{"compound": "LaLuV2O8", "space_group": "I-4m2, tetragonal", "method": "HISS", "conduction-band effective mass [mₑ]": 1.07}
{"compound": "Na3MnH6", "space_group": "R-3, rhombohedral", "method": "LDA", "magnetization M [μB per atom]": 0.2}
{"compound": "Mg2Cd3S5", "space_group": "Imm2, orthorhombic", "system": "under biaxial strain of +1% in the (100) plane", "method": "r²SCAN", "atomic volume [Å³ per atom]": 25}
{"compound": "Ti4Mg3", "space_group": "P6/mmm", "system": "on the lattice of Ti4Al3", "method": "HSE", "computed band gap [eV]": 0.0}
{"compound": "W5Cu", "space_group": "P4/mmm, tetragonal", "method": "r2SCAN+SOC", "computed band gap [eV]": 0.0}
{"compound": "SrCaZrPbO6", "space_group": "R3, rhombohedral", "system": "+1.6% strain along the [1-100] axis, no transverse cell relaxation", "method": "r2SCAN+rVV10", "strain-induced change in total energy [meV per atom]": 2.816, "uniaxial stress σ (positive in tension) [GPa]": 4.004}
{"compound": "Ga8PAs6Sb", "space_group": "R3m, rhombohedral", "method": "PET-OMat-S (machine-learned potential)", "remark": "without LO-TO splitting", "highest phonon wavenumber at q = 0 (without LO–TO splitting) [cm^-1]": 340}
{"compound": "WAg2Cu", "space_group": "P4/mmm, tetragonal", "method": "r²SCAN", "remark": "doubtful", "DOS within ~0.2 eV of EF [states/eV per atom]": 0.558, "mean magnitude of the group velocity on the Fermi surface [10⁵ m/s]": 4.487, "Drude ħω_p (rms average over x, y and z) [eV]": 5.837, "ab-plane unscreened plasma frequency [eV]": 6.451}
{"compound": "SnPb5O8", "space_group": "P-1, triclinic", "method": "r²SCAN", "remark": "doubtful: it includes the strain energy of another functional's geometry", "excess enthalpy over a mechanical mixture of P21/c Sn3O4 and P21/c Pb3O4 [meV per atom]": -106.9}
{"compound": "TiNbZr4Zn6", "space_group": "I4/mmm, tetragonal", "method": "HSE", "aggregate shear-wave velocity VS [km/s]": 2.531, "Debye temperature from elastic wave velocities [K]": 324.9}
{"compound": "TiRuAuPt", "space_group": "Pmmm, orthorhombic", "method": "MACE-MPA-0 (machine-learned potential)", "heat of formation [eV per atom]": -0.4}
{"compound": "LaLuCu2O2Se2", "space_group": "P4mm, tetragonal", "system": "under biaxial strain of +2% in the (100) plane", "method": "r2SCANh", "computed minimum direct band gap [eV]": 1.954}